(311)-oriented AlN8Ti7 surface (Fm-3m, #225), top layer a half-occupied layer of Ti, then 4 N by DFT-r2SCAN => mean surface energy γ 2.67 J/m^2, directionally averaged mean tensile surface stress f 0.4 N/m
bixbyite In2O3 (Ia-3), Al on In's site next to Si on In's site by DFT-HSE06 (remark: the host may rearrange around Al_In–Si_In(+3)) => (2+/3+) level relative to the valence band maximum 0.22 eV, (2+/3+) level's depth below the conduction band minimum 2.38 eV